- BaCu2SnS4 in P3121: r²SCAN electric field gradient Vzz at Ba 7.57 ×10²¹ V/m², Ba quadrupolar asymmetry parameter ηQ 0.35, magnitude of e²qQ/h at the Ba site 43.2 MHz, highest-frequency Ba NQR line 22.0 MHz, electric field gradient Vzz at Cu -1.57 ×10²¹ V/m², Cu quadrupolar asymmetry parameter ηQ 0.51
- Eu2Sn3O8 in No. 12: r²SCAN electric field gradient Vzz at Eu -10.3 ×10²¹ V/m², Eu quadrupolar asymmetry parameter ηQ 0.17, magnitude of e²qQ/h at the Eu site 225 MHz, highest-frequency Eu NQR line 67.1 MHz
- Rh5Zn2InB2 in No. 127: r²SCAN electric field gradient Vzz at Zn -0.89 ×10²¹ V/m², Zn quadrupolar asymmetry parameter ηQ 0.02, magnitude of e²qQ/h at the Zn site 2.62 MHz, highest-frequency Zn NQR line 0.787 MHz, electric field gradient Vzz at In 1.62 ×10²¹ V/m², In quadrupolar asymmetry parameter ηQ 0.00
- K2GeSi6O15 in Cc: r²SCAN electric field gradient Vzz at Ge 1.19 ×10²¹ V/m², Ge quadrupolar asymmetry parameter ηQ 0.80, magnitude of e²qQ/h at the Ge site 5.66 MHz, highest-frequency Ge NQR line 0.892 MHz
- Sr3FeTa2O9 in No. 12: r²SCAN+U electric field gradient Vzz at Fe 18.0 ×10²¹ V/m², Fe quadrupolar asymmetry parameter ηQ 0.14, electric field gradient Vzz at Ta 3.16 ×10²¹ V/m², Ta quadrupolar asymmetry parameter ηQ 0.41, magnitude of e²qQ/h at the Ta site 242 MHz, highest-frequency Ta NQR line 51.0 MHz
- LaMgPd4Sn2 in No. 166: r²SCAN electric field gradient Vzz at La -4.91 ×10²¹ V/m², La quadrupolar asymmetry parameter ηQ 0.00, magnitude of e²qQ/h at the La site 24.5 MHz, highest-frequency La NQR line 5.24 MHz, electric field gradient Vzz at Mg 0.23 ×10²¹ V/m², Mg quadrupolar asymmetry parameter ηQ 0.00
- C22H26O6S in No. 38: r²SCAN+rVV10 electric field gradient Vzz at S -0.86 ×10²¹ V/m², S quadrupolar asymmetry parameter ηQ 0.85, magnitude of e²qQ/h at the S site 1.45 MHz, highest-frequency S NQR line 0.806 MHz
- TiWMn2 in No. 123: r²SCAN electric field gradient Vzz at Mn 0.73 ×10²¹ V/m², Mn quadrupolar asymmetry parameter ηQ 0.87, magnitude of e²qQ/h at the Mn site 5.82 MHz, highest-frequency Mn NQR line 1.57 MHz
- Y2InSi in P21/m: r²SCAN electric field gradient Vzz at In -11.7 ×10²¹ V/m², In quadrupolar asymmetry parameter ηQ 0.94, magnitude of e²qQ/h at the In site 219 MHz, highest-frequency In NQR line 33.7 MHz, electric field gradient Vzz at Si -1.61 ×10²¹ V/m², Si quadrupolar asymmetry parameter ηQ 0.85
- NaCaNbO4 in No. 63: r²SCAN electric field gradient Vzz at Na -2.00 ×10²¹ V/m², Na quadrupolar asymmetry parameter ηQ 0.48, magnitude of e²qQ/h at the Na site 5.04 MHz, highest-frequency Na NQR line 2.61 MHz, electric field gradient Vzz at Ca 1.81 ×10²¹ V/m², Ca quadrupolar asymmetry parameter ηQ 0.94
- ordered SrIn1.5Ga2.5 in No. 115: r²SCAN electric field gradient Vzz at Sr 1.58 ×10²¹ V/m², Sr quadrupolar asymmetry parameter ηQ 0.13, magnitude of e²qQ/h at the Sr site 11.7 MHz, highest-frequency Sr NQR line 1.94 MHz
- MnHfF6 in No. 12: r²SCAN+U+rVV10 electric field gradient Vzz at Mn 4.05 ×10²¹ V/m², Mn quadrupolar asymmetry parameter ηQ 0.34, magnitude of e²qQ/h at the Mn site 32.3 MHz, highest-frequency Mn NQR line 9.49 MHz, electric field gradient Vzz at Hf 20.5 ×10²¹ V/m², Hf quadrupolar asymmetry parameter ηQ 0.87
- Cd(H2PO3)2·H2O in No. 2: r²SCAN+rVV10 electric field gradient Vzz at Cd 4.22 ×10²¹ V/m², Cd quadrupolar asymmetry parameter ηQ 0.13
- Li8SbS6 in No. 148: r²SCAN electric field gradient Vzz at Sb -0.059 ×10²¹ V/m², Sb quadrupolar asymmetry parameter ηQ 0.36, magnitude of e²qQ/h at the Sb site 0.778 MHz, highest-frequency Sb NQR line 0.228 MHz, electric field gradient Vzz at S 10.0 ×10²¹ V/m², S quadrupolar asymmetry parameter ηQ 0.10
- Li2NiCr(PO4)2 in No. 11: r²SCAN+U electric field gradient Vzz at Ni -1.64 ×10²¹ V/m², Ni quadrupolar asymmetry parameter ηQ 0.09, magnitude of e²qQ/h at the Ni site 6.41 MHz, highest-frequency Ni NQR line 3.21 MHz, electric field gradient Vzz at Cr 9.20 ×10²¹ V/m², Cr quadrupolar asymmetry parameter ηQ 0.10
- YTa2Fe3 in No. 123: r²SCAN electric field gradient Vzz at Y -12.9 ×10²¹ V/m², Y quadrupolar asymmetry parameter ηQ 0.00, electric field gradient Vzz at Ta 11.4 ×10²¹ V/m², Ta quadrupolar asymmetry parameter ηQ 0.00, magnitude of e²qQ/h at the Ta site 874 MHz, highest-frequency Ta NQR line 187 MHz